Calculated properties

compound; symmetry; system; method; remark; result
LuIrGe; Pnma; r²SCAN meta-GGA geometry, axes labelled c, a, b from longest to shortest; PBEsol; -; mean Fermi velocity vF 4.00 ×10⁵ m/s
clean W(110); -; "reaction MoOCl4 → MoOCl3* + Cl* at a full inhibitor layer of butanal (bound by butanal → C4H7O* + ½ H2; 4.0 per nm²), less one molecule per cell,, A = 1.48 nm² per cell"; optB88-vdW//r2SCAN+rVV10; "not checked against measurements; the inhibitors move aside, over an unknown barrier"; ΔE_rxn (separated reactants → adsorbed products) -3.55 eV
clean Ir(111); -; ordered monolayer of the phosphonic acid C8H19O3P (R-PO(OH)2 → RPO3H* + ½ H2, R = octyl), areal density 4.49 nm⁻², 2-molecule supercell; rev-vdW-DF2; this kind of calculation missed its lab check; film thickness from the topmost atom of the uncoated substrate to the topmost atom of the monolayer, ignoring hydrogen 11.9 angstrom
amorphous multicomponent oxide with In, Ga and Zn cations in a mole ratio of 1:2:1; -; "O atom (bonded to 1 In, 1 Ga and 1 Zn; 3.99 Å from the defect) at an O vacancy holding two H (charge +2; as one H on metal and a hydroxyl; the missing O was bonded to 1 Ga and 3 Zn; nearest metals Zn at 1.8 Å, Zn at 1.9 Å, Zn at 2.1 Å, Ga at 2.4 Å and In at 3.4 Å)"; r2SCAN; "not checked against measurements; a learned potential made the glass; without the cell's charged background, about 0.2 eV higher per unit of positive charge; with the core hole its sign may differ"; "O 1s binding energy shift in the initial-state approximation, relative to the O mean in the pristine film -0.20 eV; ΔEB(O 1s, initial state) with respect to the same site in the defect-free cell 0.22 eV"
Pca2₁ HfO2 with 6.25% Ti on the cation sites; -; (001) film, -3% biaxial strain, one Hf30Ti2O64 SQS, lowest-barrier unconstrained switching path found, 32 f.u.; PBEsol; "not checked against measurements; the path passes a structure below both polar states"; polarization switching barrier 25.2 meV per formula unit
A15 trimolybdenum silicide; Pm-3n; -; LAK; not checked against measurements; product of bulk resistivity and electron mean free path, ρ₀λ, for constant mean free path 9.52 ×10⁻¹⁶ Ω m²
gas-phase reaction AsH2I → AsH2 + I; -; -; PBE0-D3(BJ); -; "enthalpy of bond dissociation at 298 K 204.9 kJ/mol; reaction entropy at 298 K and 1 bar 118 J/(mol K)"
(2×2)-O_hcp/Ru(0001) at θ_O = 0.25; -; N atom (bonded to 2 C and Si) of intact adsorbed trimethyl(pyrrolidino)silane, θ = 0.99 nm⁻²; r2SCAN on r2SCAN+rVV10 geometries; -; "ground-state q_Bader(N) -1.51 e; Bader charge on core-ionised N, counting the hole's positive charge -1.34 e; Bader electrons gained by the adsorbate upon core-hole creation (overestimates the charge transfer) 0.41"